Computed values

Q: What does mBEEF give for a sheet of UB2O6 (space group C2) (3 layers)?
A: The ionisation energy is 8.50 eV.

Q: What does HSE06 give for silicon replacing aluminum in SrNiAl2 intermetallic (space group Cmcm) (site fraction 1/16)?
A: The substitution energy is -0.24 eV.

Q: What does r2SCAN give for a neutral Cu-on-Al antisite in IrCuAl2 (space group Fm-3m) (32-atom cell)?
A: The avg. 1NN radial relaxation around the defect (+ outward, − inward) is -0.001 Å and the displacement d_max of the most displaced host atom is 0.033 Å.

Q: What does v2-sregTM give for the (001) facet of Ta2Al intermetallic (space group I41/amd) (film 19.4 angstroms in thickness)?
A: The density of states N(E) averaged over approximately EF ± 0.2 eV is 0.541 states/eV per atom.

Q: What does r2SCAN+SOC give for the (11-20) surface of WMoAl2N4 (space group P3m1) (7.5 Å film) (remark: doubtful: it includes the strain energy of another functional's geometry)?
A: The E_surf is 1.75 J/m2.

Task: estimate the PBEsol+DMFT result for Mn4CoTe6 (space group R-3).
Answer: largest paramagnetic-state d-shell local moment at long times 3.276 μ_B and largest unscreened (instantaneous) d-shell local moment 3.475 μ_B

Q: What does HSE12 give for tungsten replacing molybdenum in zirconium molybdenum nitride (ZrMo2N3) (space group P63/mcm) (site fraction 1/12) (remark: doubtful: the cell isn't fully relaxed)?
A: The density of states N(E) averaged over approximately EF ± 0.4 eV is 0.353 states/eV per atom.

Task: estimate the HSE06 result for the (100) facet of cadmium zinc sulfide (CdZnS2) (space group Pmn21) (film 3.9 angstroms in thickness).
Answer: E_surf 0.30 J/m2

Task: estimate the sX-LDA result for MgYNiCu intermetallic (space group F-43m).
Answer: density of states N(E) averaged over approximately EF ± 0.4 eV 0.550 states/eV per atom

Q: What does HSE12 give for the (101) surface of Zr4CuAs (space group P4/mcc) (6.2 Å film)?
A: The density of states N(E) averaged over approximately EF ± 0.2 eV is 0.635 states/eV per atom.

Task: estimate the BLYP result for Cd2HgS2Te (space group Imm2).
Answer: computed highest occupied to lowest unoccupied eigenvalue gap 0.029 eV

Task: estimate the r2SCAN result for a neutral palladium antisite on the yttrium site in YPdGa2 intermetallic (space group Cmcm) (32-atom simulation cell).
Answer: density of states N(E) averaged over approximately EF ± 0.4 eV 0.418 states/eV per atom

Q: What does PBEsol give for a (010)-oriented In2Al2AsSb3 surface (space group P1) (film 11.0 angstroms in thickness)?
A: The E_surf is 0.51 J/m2.

Task: estimate the PBEsol result for the (100) facet of potassium gold iodide (K5AuI4) (space group I4/mmm) (film 9.8 angstroms in thickness).
Answer: electron affinity 2.21 eV

Q: What does SevenNet-l3i5+D3(BJ) (machine-learned potential) give for a neutral indium-site vacancy (site 2 of 2) in In2Al3BAs6 (space group Cm) (36-atom cell, μi = μi(pure element))?
A: The formation energy is 1.10 eV.

Task: estimate the HISS result for the (010) surface of YHOS (space group P21/m) (9.7 Å film).
Answer: electron affinity 1.50 eV

Q: What does AM05 give for a (010)-oriented Y4N2S2Se surface (space group C2/m) (film 7.6 angstroms in thickness)?
A: The ionisation energy is 4.11 eV.

Q: What does PBEsol give for the (100) facet of ZrNi2Cu intermetallic (space group I4/mmm) (film 7.6 angstroms in thickness)?
A: The E_vac − EF is 4.11 eV.

Q: What does mBEEF give for a (110)-oriented Zn2PAt surface (space group I-42d) (film 6.3 angstroms in thickness)?
A: The ionisation energy is 6.37 eV.

Task: estimate the PBEsol result for the (11-20) facet of RuCoCu2Al6 intermetallic (space group P3m1) (film 4.1 angstroms in thickness).
Answer: E_vac − EF 4.48 eV

Q: What does r2SCAN+rVV10 give for the (11-20) facet of Ta3Ru4Al intermetallic (space group R-3m) (film 10.9 angstroms in thickness)?
A: The E_vac − EF is 4.78 eV.

Task: estimate the HSE06 result for the (010) facet of magnesium hafnium oxide (Mg2HfO4) (space group C2/m) (film 8.2 angstroms in thickness).
Answer: electron affinity 2.12 eV

Q: What does PBEsol give for a neutral lanthanum-site vacancy (6-fold site) in La5B2N4O2 (space group P-1) (26-atom simulation cell) (remark: doubtful: it relaxed to a cell whose proportions differ from the given one's by over 8%)?
A: The density of states N(E) averaged over approximately EF ± 0.4 eV is 0.160 states/eV per atom.

Q: What does PET-OMat-S (machine-learned potential) give for a neutral zinc-site vacancy (next to 2 Se and 2 Te) in Zn4Se3Te (space group Amm2) (32-atom cell, μi = μi(pure element))?
A: The formation energy is 2.32 eV.

Q: What does LDA give for a 2D form of Sb2STe2 (space group Pm) (thickness 1 layer)?
A: The computed VBM–CBM gap is 0.73 eV.

Q: What does LDA give for Po2SO3 (space group Pn-3m)?
A: The harmonic mean of the directional hole effective masses is 0.927 m_0 and the frequency of the highest optical mode at Γ in the computed cell is 409.6 cm^-1.

Q: What does rev-vdW-DF2 give for a sheet of Sn5Ge3O8 (space group Pmm2) (2 layers)?
A: The computed smallest valence-to-conduction band gap at the same k-point is 0.835 eV.

Task: estimate the r2SCAN+D3(BJ)-ATM result for a neutral tantalum-site vacancy (site 3 of 7) in Ta13W3 intermetallic (space group Amm2) (32-atom simulation cell).
Answer: density of states N(E) averaged over approximately EF ± 0.4 eV 1.035 states/eV per atom

Q: What does r2SCAN give for Ti5Ru4Cu intermetallic (space group P4/m)?
A: The density of states N(E) averaged over approximately EF ± 0.4 eV is 0.560 states/eV per atom.

Q: What does r2SCAN give for potassium silver fluoride (K3Ag2F7) (space group Ccce)?
A: The enthalpy of formation is -2.18 eV per atom.

Task: estimate the HSE06 result for the (10-10) facet of Pd4Cu3Al2 intermetallic (space group P-3m1) (film 10.9 angstroms in thickness).
Answer: E_vac − EF 4.46 eV

Task: estimate the PBEsol result for yttrium replacing lanthanum in lanthanum scandium carbide (LaScC) (space group Pmmn) (site fraction 1/12).
Answer: density of states N(E) averaged over approximately EF ± 0.4 eV 0.948 states/eV per atom